Calculated properties

We ran r2SCAN+rVV10 on BaY2S4 (Cmcm) and found that its rms atomic displacement of barium per Cartesian direction at 298 K is 0.101 angstrom, its rms atomic displacement of yttrium per Cartesian direction at 298 K is 0.085 angstrom and its rms atomic displacement of sulfur per Cartesian direction at 298 K is 0.096 angstrom.

When double perovskite Sr2ScTaO6 (P21/c) is calculated with DFT-r2SCAN, the rms atomic displacement of strontium per Cartesian direction at 298 K is 0.086 angstrom, the rms atomic displacement of scandium per Cartesian direction at 298 K is 0.061 angstrom, the rms atomic displacement of tantalum per Cartesian direction at 298 K is 0.054 angstrom and the rms atomic displacement of oxygen per Cartesian direction at 298 K is 0.089 angstrom.

When LiP (P21/c) is calculated with DFT-r2SCAN, the rms atomic displacement of lithium per Cartesian direction at 298 K is 0.150 angstrom and the rms atomic displacement of phosphorus per Cartesian direction at 298 K is 0.100 angstrom.

We ran DFT-r2SCAN on ThNF (R-3m) and found that its rms atomic displacement of thorium per Cartesian direction at 298 K is 0.058 angstrom, its rms atomic displacement of nitrogen per Cartesian direction at 298 K is 0.073 angstrom and its rms atomic displacement of fluorine per Cartesian direction at 298 K is 0.093 angstrom.

We ran r2SCAN+U on PbNiF6 (R-3) and found that its rms atomic displacement of lead per Cartesian direction at 298 K is 0.089 angstrom, its rms atomic displacement of nickel per Cartesian direction at 298 K is 0.091 angstrom and its rms atomic displacement of fluorine per Cartesian direction at 298 K is 0.122 angstrom.

When BaCaTi2O6 (Amm2) is calculated with DFT-r2SCAN, the rms atomic displacement of barium per Cartesian direction at 298 K is 0.073 angstrom, the rms atomic displacement of calcium per Cartesian direction at 298 K is 0.092 angstrom, the rms atomic displacement of titanium per Cartesian direction at 298 K is 0.065 angstrom and the rms atomic displacement of oxygen per Cartesian direction at 298 K is 0.087 angstrom.

When Ga4B6O15 (R3) is calculated with DFT-r2SCAN, the rms atomic displacement of gallium per Cartesian direction at 298 K is 0.066 angstrom, the rms atomic displacement of boron per Cartesian direction at 298 K is 0.073 angstrom and the rms atomic displacement of oxygen per Cartesian direction at 298 K is 0.079 angstrom.

When ordered In0.5Ga0.5O (R-3m) is calculated with DFT-r2SCAN, the rms atomic displacement of indium per Cartesian direction at 298 K is 0.081 angstrom, the rms atomic displacement of gallium per Cartesian direction at 298 K is 0.062 angstrom and the rms atomic displacement of oxygen per Cartesian direction at 298 K is 0.068 angstrom.

We ran DFT-r2SCAN on CeFe2Si2 (I4/mmm) and found that its rms atomic displacement of cerium per Cartesian direction at 298 K is 0.067 angstrom, its rms atomic displacement of iron per Cartesian direction at 298 K is 0.077 angstrom and its rms atomic displacement of silicon per Cartesian direction at 298 K is 0.074 angstrom.

When EuTaO4 (C2/c) is calculated with DFT-r2SCAN, the rms atomic displacement of europium per Cartesian direction at 298 K is 0.064 angstrom, the rms atomic displacement of tantalum per Cartesian direction at 298 K is 0.059 angstrom and the rms atomic displacement of oxygen per Cartesian direction at 298 K is 0.079 angstrom.

When AuRhS2 (R-3m) is calculated with DFT-r2SCAN, the rms atomic displacement of gold per Cartesian direction at 298 K is 0.127 angstrom, the rms atomic displacement of rhodium per Cartesian direction at 298 K is 0.066 angstrom and the rms atomic displacement of sulfur per Cartesian direction at 298 K is 0.075 angstrom.

When AlC4N2H4Br3 (C2/c) is calculated with r2SCAN+rVV10, the rms atomic displacement of aluminum per Cartesian direction at 298 K is 0.135 angstrom, the rms atomic displacement of carbon per Cartesian direction at 298 K is 0.165 angstrom, the rms atomic displacement of nitrogen per Cartesian direction at 298 K is 0.143 angstrom, the rms atomic displacement of hydrogen per Cartesian direction at 298 K is 0.242 angstrom and the rms atomic displacement of bromine per Cartesian direction at 298 K is 0.171 angstrom.

We ran DFT-r2SCAN on Sr2Sc2(B2O5)(BO3)2 (P-1) and found that its rms atomic displacement of strontium per Cartesian direction at 298 K is 0.089 angstrom, its rms atomic displacement of scandium per Cartesian direction at 298 K is 0.072 angstrom, its rms atomic displacement of boron per Cartesian direction at 298 K is 0.078 angstrom and its rms atomic displacement of oxygen per Cartesian direction at 298 K is 0.109 angstrom.

We ran DFT-r2SCAN on half-Heusler TiCoSb (F-43m) and found that its rms atomic displacement of titanium per Cartesian direction at 298 K is 0.066 angstrom, its rms atomic displacement of cobalt per Cartesian direction at 298 K is 0.063 angstrom and its rms atomic displacement of antimony per Cartesian direction at 298 K is 0.061 angstrom.

When GeS2 (P42/nmc) is calculated with r2SCAN+rVV10, the rms atomic displacement of germanium per Cartesian direction at 298 K is 0.108 angstrom and the rms atomic displacement of sulfur per Cartesian direction at 298 K is 0.117 angstrom.

When Pb2CdI6 (P-31m) is calculated with r2SCAN+rVV10, the rms atomic displacement of lead per Cartesian direction at 298 K is 0.172 angstrom, the rms atomic displacement of cadmium per Cartesian direction at 298 K is 0.181 angstrom and the rms atomic displacement of iodine per Cartesian direction at 298 K is 0.169 angstrom.

We ran DFT-r2SCAN on AlVO4 (C2/m) and found that its rms atomic displacement of aluminum per Cartesian direction at 298 K is 0.060 angstrom, its rms atomic displacement of vanadium per Cartesian direction at 298 K is 0.056 angstrom and its rms atomic displacement of oxygen per Cartesian direction at 298 K is 0.076 angstrom.

When ZnNiFe4O8 (R3m) is calculated with r2SCAN+U, the rms atomic displacement of zinc per Cartesian direction at 298 K is 0.072 angstrom, the rms atomic displacement of nickel per Cartesian direction at 298 K is 0.065 angstrom, the rms atomic displacement of iron per Cartesian direction at 298 K is 0.066 angstrom and the rms atomic displacement of oxygen per Cartesian direction at 298 K is 0.071 angstrom.

We ran DFT-r2SCAN on Ba2SrO3 (Immm) and found that its rms atomic displacement of barium per Cartesian direction at 298 K is 0.093 angstrom, its rms atomic displacement of strontium per Cartesian direction at 298 K is 0.090 angstrom and its rms atomic displacement of oxygen per Cartesian direction at 298 K is 0.108 angstrom.

When X1-Tm2SiO5 is calculated with DFT-r2SCAN, the rms atomic displacement of thulium per Cartesian direction at 298 K is 0.065 angstrom, the rms atomic displacement of silicon per Cartesian direction at 298 K is 0.061 angstrom and the rms atomic displacement of oxygen per Cartesian direction at 298 K is 0.080 angstrom.

When Sr2FeTaO6 (P21/c) is calculated with r2SCAN+U, the rms atomic displacement of strontium per Cartesian direction at 298 K is 0.085 angstrom, the rms atomic displacement of iron per Cartesian direction at 298 K is 0.062 angstrom, the rms atomic displacement of tantalum per Cartesian direction at 298 K is 0.054 angstrom and the rms atomic displacement of oxygen per Cartesian direction at 298 K is 0.091 angstrom.

When K2Ni3S4 (Fddd) is calculated with DFT-r2SCAN, the rms atomic displacement of potassium per Cartesian direction at 298 K is 0.157 angstrom, the rms atomic displacement of nickel per Cartesian direction at 298 K is 0.113 angstrom and the rms atomic displacement of sulfur per Cartesian direction at 298 K is 0.121 angstrom.

When Cu3O2F2 (P21/c) is calculated with DFT-r2SCAN, the rms atomic displacement of copper per Cartesian direction at 298 K is 0.089 angstrom, the rms atomic displacement of oxygen per Cartesian direction at 298 K is 0.087 angstrom and the rms atomic displacement of fluorine per Cartesian direction at 298 K is 0.114 angstrom.

When Ba2Si3O8 (P21/c) is calculated with DFT-r2SCAN, the rms atomic displacement of barium per Cartesian direction at 298 K is 0.095 angstrom, the rms atomic displacement of silicon per Cartesian direction at 298 K is 0.081 angstrom and the rms atomic displacement of oxygen per Cartesian direction at 298 K is 0.110 angstrom.